First-principles data

MgMnPt4Al2 (R-3m) by DFT (r2SCAN) → mean Bader basin volume (Mg) 4.8 Å³, mean Bader basin volume (Mn) 9.7 Å³, mean Bader basin volume (Pt) 23.1 Å³, mean Bader basin volume (Al) 5.5 Å³
BaAu3Ga2 (Cmcm) by DFT (r2SCAN) → electrons per atom (filled shells, Ba 5p) 6.0, band centre from the Fermi level (filled shells, Ba 5p) -14.03 eV, electrons per atom (filled shells, Au 5d) 9.6, band centre from the Fermi level (filled shells, Au 5d) -4.93 eV, electrons per atom (filled shells, Ga 4s) 1.3, band centre from the Fermi level (filled shells, Ga 4s) -6.81 eV
Cu₁₁NiY (C2/m) by DFT (r2SCAN) → unscreened plasma energy of free electrons 5.09 eV, least unscreened plasma energy over polarisations 4.23 eV, lowest plasmon 8.11 eV, plasmonic quality −ε1/ε2 at 633 nm 0.66, sunlight absorbed by an opaque piece 28 %, daylight through a 10 nm film 27 %
Sc2TaIr5B2 (P4/mbm) by DFT (r2SCAN) → absorption of a small sphere in water (400 to 700 nm) 10 μm²/μm³, absorption of a small sphere in water (700 to 1350 nm) 3.7 μm²/μm³
Ba2RhAuAs2 (P-6m2) by hybrid DFT (HSE06) → computed band gap 0.00 eV
Fr2KCmF6 (I4/m) by hybrid DFT (HSE06) → computed least direct gap 5.65 eV, computed band gap with spin-orbit coupling 4.87 eV
Ba8Sb5Br (I-4) by r2SCAN+rVV10 → mean Bader charge (Ba) 1.27 e, mean Bader charge (Sb) -1.86 e, mean Bader charge (Br) -0.89 e
CaIrVO6 (C2/c) by hybrid DFT (HSE06) → computed least direct gap 1.99 eV